Calculated properties

When tetragonal Zr₂Ni₉Ge (space group P4/mmm) is calculated with r2SCAN meta-GGA, the number of 4p electrons per germanium atom in filled states is 3.1 and the centre of gravity of the occupied Ge 4p states with respect to the Fermi energy is -5.07 eV.
We ran r2SCAN meta-GGA on rhombohedral Mg₄Zn₂Al (space group R3̄m) and found that its number of 3d electrons per zinc atom in filled states is 10, its centre of gravity of the occupied Zn 3d states with respect to the Fermi energy is -7.68 eV, its number of 3p electrons per aluminum atom in filled states is 3.6 and its centre of gravity of the occupied Al 3p states with respect to the Fermi energy is -3.13 eV.
When Na2LaAcTe4 (space group P2/m) is calculated with r2SCAN+rVV10, the number of 5d electrons per lanthanum atom in filled states is 1.8, the number of 4f electrons per lanthanum atom in filled states is 0.2, the centre of gravity of the occupied La 4f states with respect to the top of the valence band is -0.76 eV, the number of 6d electrons per actinium atom in filled states is 1.9, the number of 5f electrons per actinium atom in filled states is 0.4 and the centre of gravity of the occupied Ac 5f states with respect to the top of the valence band is -1.96 eV.
When monoclinic PbGe₅Br₁₂ (space group C2/m) is calculated with r2SCAN+rVV10, the number of 6s electrons per lead atom in filled states is 2.0, the centre of gravity of the occupied Pb 6s states with respect to the top of the valence band is -6.73 eV, the number of 6p electrons per lead atom in filled states is 1.4, the number of 4s electrons per germanium atom in filled states is 2.0, the centre of gravity of the occupied Ge 4s states with respect to the top of the valence band is -6.09 eV and the number of 4p electrons per germanium atom in filled states is 1.6.
When monoclinic tantalum dioxide fluoride (TaO₂F) (space group Cc) is calculated with r2SCAN meta-GGA, the number of 5d electrons per tantalum atom in filled states is 2.2, the centre of gravity of the occupied Ta 5d states with respect to the top of the valence band is -3.77 eV, the number of 2p electrons per oxygen atom in filled states is 4.8, the centre of gravity of the occupied O 2p states with respect to the top of the valence band is -2.22 eV, the number of 2p electrons per fluorine atom in filled states is 5.6 and the centre of gravity of the occupied F 2p states with respect to the top of the valence band is -4.02 eV.
When monoclinic lead titanium oxide (PbTiO₃) (space group P2/c) is calculated with r2SCAN meta-GGA, the number of 2p electrons per oxygen atom in filled states is 4.9 and the centre of gravity of the occupied O 2p states with respect to the top of the valence band is -2.58 eV.
We ran r2SCAN+rVV10 on rhombohedral Ag₂OsBr₆ (space group R3̄) and found that its number of 4d electrons per silver atom in filled states is 9.9, its centre of gravity of the occupied Ag 4d states with respect to the top of the valence band is -2.56 eV, its number of 5d electrons per osmium atom in filled states is 6.3, its centre of gravity of the occupied Os 5d states with respect to the top of the valence band is -3.12 eV, its number of 4p electrons per bromine atom in filled states is 5.3 and its centre of gravity of the occupied Br 4p states with respect to the top of the valence band is -3.11 eV.
We ran r2SCAN meta-GGA on rhombohedral Ca₂NiPd₃ (space group R3̄m) and found that its number of 3d electrons per nickel atom in filled states is 9.0, its centre of gravity of the occupied Ni 3d states with respect to the Fermi energy is -1.26 eV, its number of 4d electrons per palladium atom in filled states is 9.5 and its centre of gravity of the occupied Pd 4d states with respect to the Fermi energy is -3.05 eV.
When orthorhombic GaCr₃N₂ (space group Cmcm) is calculated with r2SCAN meta-GGA, the number of 4s electrons per gallium atom in filled states is 1.1, the centre of gravity of the occupied Ga 4s states with respect to the Fermi energy is -7.13 eV, the number of 4p electrons per gallium atom in filled states is 2.3, the centre of gravity of the occupied Ga 4p states with respect to the Fermi energy is -4.02 eV, the number of 3d electrons per chromium atom in filled states is 4.6 and the centre of gravity of the occupied Cr 3d states with respect to the Fermi energy is -3.17 eV.
When SrAg3Au2 (space group P6/mmm) is calculated with r2SCAN meta-GGA, the number of 4d electrons per silver atom in filled states is 9.9, the centre of gravity of the occupied Ag 4d states with respect to the Fermi energy is -4.90 eV, the number of 5d electrons per gold atom in filled states is 9.8 and the centre of gravity of the occupied Au 5d states with respect to the Fermi energy is -4.51 eV.
When Ba3Zn2In3 (space group C2/m) is calculated with r2SCAN meta-GGA, the number of 5p electrons per indium atom in filled states is 2.9 and the centre of gravity of the occupied In 5p states with respect to the Fermi energy is -1.44 eV.
We ran r2SCAN meta-GGA on tetragonal YNi₂Al₂ (space group I4/mmm) and found that its number of 4d electrons per yttrium atom in filled states is 2.1, its centre of gravity of the occupied Y 4d states with respect to the Fermi energy is -2.32 eV, its number of 3d electrons per nickel atom in filled states is 8.9, its centre of gravity of the occupied Ni 3d states with respect to the Fermi energy is -2.10 eV, its number of 3p electrons per aluminum atom in filled states is 2.4 and its centre of gravity of the occupied Al 3p states with respect to the Fermi energy is -2.84 eV.
We ran r2SCAN+U on rhombohedral CsBe₂MoF₈ (space group R3̄) and found that its number of 5p electrons per cesium atom in filled states is 5.9, its centre of gravity of the occupied Cs 5p states with respect to the top of the valence band is -5.62 eV, its number of 4d electrons per molybdenum atom in filled states is 3.8, its centre of gravity of the occupied Mo 4d states with respect to the top of the valence band is -2.22 eV, its number of 2p electrons per fluorine atom in filled states is 5.6 and its centre of gravity of the occupied F 2p states with respect to the top of the valence band is -4.00 eV.
We ran r2SCAN+U on cubic Fr₂RbCrF₆ (space group Fm3̄m) and found that its number of 4p electrons per rubidium atom in filled states is 6.0, its centre of gravity of the occupied Rb 4p states with respect to the top of the valence band is -9.24 eV, its number of 3d electrons per chromium atom in filled states is 3.9, its centre of gravity of the occupied Cr 3d states with respect to the top of the valence band is -1.88 eV, its number of 2p electrons per fluorine atom in filled states is 5.7 and its centre of gravity of the occupied F 2p states with respect to the top of the valence band is -3.25 eV.
When Ba8GeN2 (space group C2/m) is calculated with r2SCAN+rVV10, the number of 2p electrons per nitrogen atom in filled states is 4.7 and the centre of gravity of the occupied N 2p states with respect to the Fermi energy is -2.00 eV.
We ran r2SCAN meta-GGA on tetragonal Zr₂Cu₂In (space group P4₂/mnm) and found that its number of 5p electrons per indium atom in filled states is 2.6 and its centre of gravity of the occupied In 5p states with respect to the Fermi energy is -2.68 eV.